Simulation summary

According to r2SCAN meta-GGA, Re incorporated on the Ru sublattice in NaLa2RuO6 (P21/c, monoclinic) (1-in-4 replacement) (remark: not the ground state) has a ΔE_sub of -1.8 eV. According to mBEEF, Mn substituting for V in TiVMo2N4 (P3m1) (1 in 4) (remark: doubtful: the cells may differ in a second way, such as a distortion that only some of them made, so their differences needn't come from the stated change) has an electronic density of states near the Fermi level (within about 0.4 eV) of 0.438 states/eV per atom. At the TM level, layered LiMoO2 (R-3m, rhombohedral) shows an electronic density of states near the Fermi level (within about 0.4 eV) of 0.261 states/eV per atom. According to SevenNet-0 (machine-learned potential), a neutral Sc-site vacancy in LuScZrO5 (Cmc21, orthorhombic) (vs. pure elements, 32 atoms/cell) has a defect formation enthalpy ΔHf of 13.5 eV. According to r2SCAN+rVV10, Ba3FeSn2O9 (P-3m1, trigonal) has an electronic density of states near the Fermi level (within about 0.4 eV) of 0.103 states/eV per atom, a near-EF spin polarization of 91.53 % and a maximum site-projected spin moment of 3.461 μB. At the r2SCAN meta-GGA level, Cd substituting for Sn in PdAuSn4 (P4/mmm) (12.5% Cd) shows a unit cell dimension a of 4.627 Å, a c-axis lattice parameter of 6.582 Å, an average nearest-neighbor distance at the 10-coordinate dopant site of 3.103 Å and a volume change per atom of -1.872 %. According to N12, a neutral native Ta interstitial in Ta5WAl2C4 (P-3m1, trigonal) (cell size N_atoms = 48) (remark: doubtful: the cells may differ in a second way, such as a distortion that only some of them made, so their differences needn't come from the stated change) has an electronic density of states near the Fermi level (within about 0.4 eV) of 0.334 states/eV per atom. At the HSE06 hybrid DFT level, a neutral Al vacancy (site 1 of 3) in Al6PAs5 (C2) (48-atom cell) shows an average nearest-neighbor outward relaxation at the defect site of -0.015 Å and a maximum atomic displacement in the host lattice of 0.138 Å. At the MACE-MPA-0 (machine-learned potential) level, a neutral Ga-site vacancy (site 2 of 2) in ordered Ga0.5Al0.5P (Pmm2, orthorhombic) (vs. pure elements, 48 atoms/cell) shows a defect formation enthalpy ΔHf of 2.6 eV. According to optB88-vdW, Fe incorporated on the Pd sublattice (site 2 of 2) in Pd2Al (Pnma, orthorhombic) (1-in-16 replacement) (remark: doubtful: it includes the strain energy of another functional's geometry) has a ΔE_sub of 1.5 eV. At the optB88-vdW level, Cd incorporated on the Zn sublattice in rock-salt ZnO (Fm-3m, cubic) (1-in-16 replacement) (remark: doubtful: it includes the strain energy of another functional's geometry) shows a ΔE_sub of 0.9 eV. According to TASK, a neutral Pb-site vacancy (site 1 of 2) in NaScPb2O6 (R3, rhombohedral) (cell size N_atoms = 30) has a net spin magnetization integrated over the cell of 4 μB and a maximum site-projected spin moment of 0.946 μB.